Simulation summary

1. Zn5Mg3Se8 (space group Pm): PBE hole mass (harmonic mean over directions) 0.388 m_e